LDA run on MgCd4Se5 (1 0 0) (I-4), 14.4 Å thin film (remark: doubtful: it includes the strain energy of another functional's geometry) finished: surface energy σ = 0.81 J/m²
PET-OMat-S (machine-learned potential) run on Y3PSe2 (P-3m1) finished: second-order elastic constant C44 = 61.44 GPa, Hill-averaged Poisson ratio = 0.272, polycrystalline P-wave velocity = 4.923 km s⁻¹, speed of sound (shear waves, polycrystal) = 2.756 km s⁻¹, Debye temperature (elastic) = 318.3 K
GGA-PBEsol run on Pb4S3Se (Pmmn) (remark: doubtful: the gap is so narrow that the bands may be crossed or inverted) finished: calculated band gap = 0.11 eV
GGA-PBEsol run on GaAl2BN4 (1 0 0) (I-4), 4.2 Å thin film finished: electron affinity = 3.84 eV
BLYP run on Ta5Ga2Si (Fmmm), neutral Si vacancy, 32-atom cell, from the pure elements (remark: doubtful: it includes the strain energy of another functional's geometry) finished: E_f = 3.75 eV
HSE run on Mg3Y2Co2 (1 0 0) (Cmmm), 9.3 Å thin film finished: electronic DOS in a window of about ±0.2 eV centered on the Fermi energy = 0.472 states/eV per atom
GGA-PBEsol run on SrAg2Al2 (I4/mmm) finished: second-order elastic constant C33 = 93.08 GPa, second-order elastic constant C44 = 31.68 GPa, Hill-averaged Poisson ratio = 0.331, polycrystalline P-wave velocity = 4.228 km s⁻¹, speed of sound (shear waves, polycrystal) = 2.126 km s⁻¹, Debye temperature (elastic) = 255.1 K
M06-2X run on InBiO4 (P2/c) (remark: doubtful) finished: calculated largest energy gap near the Fermi level = 4.317 eV
optB88-vdW run on TaNbAu2 (0 1 0) (Cmm2), 8.4 Å thin film finished: vacuum work function = 4.47 eV
r2SCAN+rVV10 run on HfNiGe (1 1 0) (F-43m), 12.3 Å thin film (remark: doubtful: the gap is so narrow that the bands may be crossed or inverted) finished: calculated E_g^dir = 0.403 eV
r2SCAN+rVV10 run on LiMgPdSn-type TiFeCoSn (remark: doubtful) finished: average volume per atom = 13.8 Å^3/atom
HSE run on Sc3TiN4 (Cmmm), neutral vacancy on the Sc sublattice (site 1 of 2), 32-site supercell, all Δμ = 0 relative to the elemental phases (remark: doubtful: it includes the strain energy of another functional's geometry) finished: E_f = 4.48 eV
r²SCAN run on Ca2IrRhGe4 (Amm2) finished: electronic DOS in a window of about ±0.4 eV centered on the Fermi energy = 0.395 states/eV per atom
vdW-DF3-opt2 run on W3MoS5Te3 (P3m1), Se-on-Te substitution (site 1 of 3), 1-in-9 replacement (remark: doubtful: it includes the strain energy of another functional's geometry) finished: substitutional energy = -0.97 eV
PET-OMat-S (machine-learned potential) run on Ni8P (I4/mmm) finished: second-order elastic constant C44 = 97.94 GPa, Hill-averaged Poisson ratio = 0.367, polycrystalline P-wave velocity = 5.715 km s⁻¹, speed of sound (shear waves, polycrystal) = 2.622 km s⁻¹, Debye temperature (elastic) = 399.9 K
GGA-PBEsol run on Ca5InSi2 (Fmmm), neutral In vacancy, 32-atom cell, from the pure elements finished: E_f = 1.36 eV
HSEsol run on Zn2SnSeS3 (Cm) finished: median energy of optical transitions = 6.618 eV
GGA-PBEsol run on Y3TaPd12 (P4/mmm) finished: electronic DOS in a window of about ±0.4 eV centered on the Fermi energy = 0.321 states/eV per atom
v2-sregTM run on RuPtP, thin (110)-oriented layer, ~8 Å thick, outermost Pt replaced by Au finished: vacuum work function = 4.69 eV
optPBE-vdW run on Mg9Si5 (P63/m), Ag substituting for Mg (4-fold site), 1 in 18 (remark: doubtful: it includes the strain energy of another functional's geometry) finished: substitutional energy = 0.47 eV
MACE-MPA-0 (machine-learned potential) run on Cs2CuAuCl6 (I4/mmm) finished: second-order elastic constant C44 = 3.98 GPa, Hill-averaged Poisson ratio = 0.290, polycrystalline P-wave velocity = 2.360 km s⁻¹, speed of sound (shear waves, polycrystal) = 1.283 km s⁻¹, Debye temperature (elastic) = 136.4 K
LDA run on Ti4CuZn (1 1 0) (P4/mmm), 10.3 Å thin film finished: electronic DOS in a window of about ±0.2 eV centered on the Fermi energy = 1.359 states/eV per atom
r²SCAN run on MnCo4Al5 (P4/mmm), (110) surface, 8.0 Å film (remark: doubtful) finished: surface energy σ = 2.19 J/m²
BEEF-vdW run on Cs2VF6 (Fm-3m), Sb substituting for V, 1 in 4 finished: total spin magnetic moment of the cell = 4 μB, maximum spin magnetic moment on a single atom = 1.254 μB
HSE run on V5Cr4 (1 0 0) (I4/mmm), 8.7 Å thin film finished: vacuum work function = 3.78 eV
vdW-DF-C09 run on AgCuAl (P2_1/m) finished: enthalpy of formation = -0.11 eV atom⁻¹
GGA-PBEsol run on ScPdAu4 (0 1 0) (C2/m), 8.6 Å thin film finished: electronic DOS in a window of about ±0.2 eV centered on the Fermi energy = 0.506 states/eV per atom
r²SCAN run on Pt2CuAl (P4/mmm) finished: electronic DOS in a window of about ±0.4 eV centered on the Fermi energy = 0.208 states/eV per atom
rVV10 run on Bi2SSeCl2 (P3m1) finished: calculated largest energy gap near the Fermi level = 1.244 eV, calculated HOMO-LUMO gap = 1.244 eV
r²SCAN run on V2W3N5 (P-6m2), Sn substituting for V, 1 in 8 (remark: doubtful: the cells may differ in a second way, such as a distortion that only some of them made, so their differences needn't come from the stated change) finished: electronic DOS in a window of about ±0.4 eV centered on the Fermi energy = 0.390 states/eV per atom
rev-vdW-DF2 run on Janus SnSSe (P3m1), 2D sheet, 3 ML finished: conduction-band effective mass = 0.37 m_e
r²SCAN run on MnCu2O5 (C2/m), neutral vacancy on the Cu sublattice (4-fold site), 32-atom simulation cell finished: mean radial displacement of the defect's first coordination shell (positive outward) = 0.121 angstrom, maximum displacement of a host atom from its unrelaxed position = 0.263 angstrom